{"formula": "IGZO", "sg": "P2/m", "case": "Va_{O}-Va_{Zn} associate, cation-ordered structure, lowest-energy configuration for each charge state", "xc": "r²SCAN", "remark": "not checked against measurements", "lowest principal value of the elastic dipole (positive if it expands the crystal) (charge +2, Fermi level at the valence band top) [eV]": -4.7, "middle principal value of the elastic dipole (positive if it expands the crystal) (charge +2, Fermi level at the valence band top) [eV]": 4.7, "highest principal value of the elastic dipole (positive if it expands the crystal) (charge +2, Fermi level at the valence band top) [eV]": 9.8}
{"formula": "alpha-alumina", "case": "N_{O}-N_{O} associate, minimum-energy configuration at every charge state", "xc": "DD-r2SCAN", "remark": "not checked against measurements", "lowest principal value of the elastic dipole (positive if it expands the crystal) (charge 0) [eV]": -3.3, "middle principal value of the elastic dipole (positive if it expands the crystal) (charge 0) [eV]": 10.5, "highest principal value of the elastic dipole (positive if it expands the crystal) (charge 0) [eV]": 13.2}
{"formula": "β-silicon nitride", "case": "Ti_{Si}, minimum-energy configuration at every charge state", "xc": "DD-r2SCAN", "remark": "not checked against measurements", "lowest principal value of the elastic dipole (positive if it expands the crystal) (charge 0) [eV]": 8.2, "middle principal value of the elastic dipole (positive if it expands the crystal) (charge 0) [eV]": 12.3, "highest principal value of the elastic dipole (positive if it expands the crystal) (charge 0) [eV]": 14.9}
{"formula": "4H-silicon carbide", "case": "Cl_{i}, in the lowest-energy configuration along its migration path", "xc": "r²SCAN", "remark": "a rival form or path lies close; not checked against measurements", "lowest principal value of the elastic dipole (positive if it expands the crystal) (charge -1, Fermi level at the valence band top) [eV]": 17.5, "middle principal value of the elastic dipole (positive if it expands the crystal) (charge -1, Fermi level at the valence band top) [eV]": 20.2, "highest principal value of the elastic dipole (positive if it expands the crystal) (charge -1, Fermi level at the valence band top) [eV]": 45.3}
{"formula": "monoclinic hafnium oxide", "sg": "P21/c", "case": "Hg_{Hf}, minimum-energy configuration at every charge state", "xc": "HSE", "remark": "not checked against measurements", "lowest principal value of the elastic dipole (positive if it expands the crystal) (charge 0) [eV]": 6.3, "middle principal value of the elastic dipole (positive if it expands the crystal) (charge 0) [eV]": 15.1, "highest principal value of the elastic dipole (positive if it expands the crystal) (charge 0) [eV]": 18.3}
{"formula": "β-gallium oxide", "case": "Be_{i}, in the lowest-energy configuration along its migration path", "xc": "GGA-PBEsol", "remark": "not checked against measurements", "lowest principal value of the elastic dipole (positive if it expands the crystal) (charge +2, Fermi level at the valence band top) [eV]": -1.3, "middle principal value of the elastic dipole (positive if it expands the crystal) (charge +2, Fermi level at the valence band top) [eV]": 2.3, "highest principal value of the elastic dipole (positive if it expands the crystal) (charge +2, Fermi level at the valence band top) [eV]": 8.6}
{"formula": "aluminum nitride", "case": "Y_{Al}-Va_{Al} associate, minimum-energy configuration at every charge state", "xc": "DD-r2SCAN", "remark": "not checked against measurements", "lowest principal value of the elastic dipole (positive if it expands the crystal) (charge -3, Fermi level at the valence band top) [eV]": -10.3, "middle principal value of the elastic dipole (positive if it expands the crystal) (charge -3, Fermi level at the valence band top) [eV]": 43.3, "highest principal value of the elastic dipole (positive if it expands the crystal) (charge -3, Fermi level at the valence band top) [eV]": 45.0}
{"formula": "theta-copper dialuminide", "sg": "I4/mcm", "case": "Sn_{Al}", "xc": "GGA-PBEsol", "remark": "not checked against measurements", "lowest principal value of the elastic dipole (positive if it expands the crystal) [eV]": 4.6, "middle principal value of the elastic dipole (positive if it expands the crystal) [eV]": 5.4, "highest principal value of the elastic dipole (positive if it expands the crystal) [eV]": 6.9}
{"formula": "silicon", "case": "Sb_{Si}-F_{i} associate, minimum-energy configuration at every charge state", "xc": "DD-r2SCAN", "remark": "the pair may not be bound", "lowest principal value of the elastic dipole (positive if it expands the crystal) (charge +2, Fermi level at the valence band top) [eV]": 11.6, "middle principal value of the elastic dipole (positive if it expands the crystal) (charge +2, Fermi level at the valence band top) [eV]": 11.6, "highest principal value of the elastic dipole (positive if it expands the crystal) (charge +2, Fermi level at the valence band top) [eV]": 24.0}
{"formula": "gallium nitride", "case": "Al_{Ga}-F_{i} associate, minimum-energy configuration at every charge state", "xc": "DD-r2SCAN", "remark": "not checked against measurements", "lowest principal value of the elastic dipole (positive if it expands the crystal) (charge +1, Fermi level at the valence band top) [eV]": 7.5, "middle principal value of the elastic dipole (positive if it expands the crystal) (charge +1, Fermi level at the valence band top) [eV]": 9.2, "highest principal value of the elastic dipole (positive if it expands the crystal) (charge +1, Fermi level at the valence band top) [eV]": 18.8}
{"formula": "α-cobalt", "case": "Ru_{Co}", "xc": "GGA-PBEsol", "remark": "the same calculation in RPBE missed its lab check", "lowest principal value of the elastic dipole (positive if it expands the crystal) [eV]": 4.2, "middle principal value of the elastic dipole (positive if it expands the crystal) [eV]": 5.3, "highest principal value of the elastic dipole (positive if it expands the crystal) [eV]": 5.3}
{"formula": "low quartz (silica)", "case": "P_{O}, minimum-energy configuration at every charge state", "xc": "DD-r2SCAN", "remark": "the supercell may bias an open shell's anisotropy; not checked against measurements", "lowest principal value of the elastic dipole (positive if it expands the crystal) (charge 0) [eV]": 2.0, "middle principal value of the elastic dipole (positive if it expands the crystal) (charge 0) [eV]": 3.9, "highest principal value of the elastic dipole (positive if it expands the crystal) (charge 0) [eV]": 11.7}
{"formula": "hexagonal lanthanum oxide", "sg": "P-3m1", "case": "Cr_{La}, minimum-energy configuration at every charge state", "xc": "DD-r2SCAN", "remark": "the supercell may bias an open shell's anisotropy; not checked against measurements", "lowest principal value of the elastic dipole (positive if it expands the crystal) (charge -1, Fermi level at the valence band top) [eV]": -6.8, "middle principal value of the elastic dipole (positive if it expands the crystal) (charge -1, Fermi level at the valence band top) [eV]": 1.4, "highest principal value of the elastic dipole (positive if it expands the crystal) (charge -1, Fermi level at the valence band top) [eV]": 2.2}
{"formula": "zinc-blende SiGe", "sg": "F-43m", "case": "interstitial Ni, an ordered alloy, in the lowest form on its migration path", "xc": "GGA-PBEsol", "remark": "not checked against measurements", "lowest principal value of the elastic dipole (positive if it expands the crystal) (charge 0) [eV]": 1.9, "middle principal value of the elastic dipole (positive if it expands the crystal) (charge 0) [eV]": 1.9, "highest principal value of the elastic dipole (positive if it expands the crystal) (charge 0) [eV]": 4.0}
{"formula": "ordered Hf0.5Zr0.5O2", "sg": "Pc", "case": "Sb_{Hf}, atomically ordered alloy, global-minimum geometry for each charge state q", "xc": "r²SCAN", "remark": "not checked against measurements", "lowest principal value of the elastic dipole (positive if it expands the crystal) (charge -1, Fermi level at the valence band top) [eV]": 11.5, "middle principal value of the elastic dipole (positive if it expands the crystal) (charge -1, Fermi level at the valence band top) [eV]": 12.0, "highest principal value of the elastic dipole (positive if it expands the crystal) (charge -1, Fermi level at the valence band top) [eV]": 15.8}
{"formula": "zinc oxide", "case": "F_{O}-Na_{Zn} associate, minimum-energy configuration at every charge state", "xc": "DD-r2SCAN", "remark": "not checked against measurements", "lowest principal value of the elastic dipole (positive if it expands the crystal) (charge 0) [eV]": 6.3, "middle principal value of the elastic dipole (positive if it expands the crystal) (charge 0) [eV]": 7.6, "highest principal value of the elastic dipole (positive if it expands the crystal) (charge 0) [eV]": 8.2}